compound & system & theory & remark & result \\
\hline
sapphire (aluminium oxide) & Mg–H complex (Mg_{Al}–Hᵢ), charge 0, C1 symmetry, local vibrational mode: the 2nd highest of 3, a bend or wag of H across its bond to O & r²SCAN & - & harmonic vibrational wavenumber 1362 cm⁻¹; harmonic vibrational frequency of the deuterated defect (H → D) 988 cm⁻¹ \\
magnesia (MgO) & interstitial Li atom, using elemental reference phases for the atomic chemical potentials & r2SCAN with HSE06 band edges & a lower state may be missing; not checked against measurements & ΔHf (EF = E_VBM + Eg/2) 1.95 eV; ground-state defect charge for EF − EV = Eg/2 1 e \\
CF₃COOH on unpassivated NiSi(010) in Pnma notation (short axis = b) & molecular adsorbate, areal density 0.89 nm⁻² & r2SCAN+rVV10 & the thin slab distorts; the surface is metastable, as it has a lower form; at best metastable, as a reacted form is lower in r2SCAN+rVV10 & Q_Bader(adsorbate), net -1.52 e; adsorption-induced work function change 0.13 eV \\
step BF* + H* → HF* + B* on the (111) facet of Mo & - & harmonic transition-state theory on rev-vdW-DF2 & this method missed its lab check on barriers; only an estimate, as no saddle converged & log10 of the forward reaction rate per site in s⁻¹ at unit coverages and 200 °C -5.0; log10 of the forward reaction rate per site in s⁻¹ at unit coverages and 300 °C -1.9; log10 of the forward reaction rate per site in s⁻¹ at unit coverages and 400 °C 0.2; log10 kb (s⁻¹ per site, unit coverages) at 300 °C 10.3 \\
aminated monoclinic HfO₂(001) slab with 3.8 NH₂ and 3.8 OH per nm², both in bridge sites & surface O atom (bonded to 3 Hf; 1.8 Å below the surface's top heavy atom; one of 4 alike) & r2SCAN on r2SCAN+rVV10 geometries & the surface is metastable, as it has a lower form & ground-state Bader charge of O -1.32 e; O Bader charge (core-hole state, incl. hole charge) -0.79 e \\
gas-phase reaction cyclo[CH(CH3)CH2CH2CH2CH2] → cyclo[C(CH3)CH2CH2CH2CH2] + H & - & ωB97M(2)//PBE0-D3(BJ) & not checked against measurements & heat of reaction, ΔH, at 298 K 397.6 kJ/mol \\
Pca2₁ ZrO₂ with an uncompensated oxygen-vacancy concentration of 4.69% of the O sublattice & mechanically free, Zr₃₂O₆₁ cell, homogeneous polarization reversal along the pathway through the tetragonal polymorph & DFT-LDA & not checked against measurements & ferroelectric switching barrier 42.9 meV per formula unit; reaction energy of polarization switching, E_final − E_initial, without dopant rearrangement 0.0 meV per formula unit; Ps = ΔP/2 along the c axis 60.2 μC/cm² \\
wurtzite-structure AlN alloyed with La at 25% cation-site occupancy, La atoms filling entire columns along c & fully relaxed Al₃₆La₁₂N₄₈ supercell & GGA-PBEsol & - & c-axis longitudinal acoustic velocity with piezoelectric stiffening 8.13 km/s \\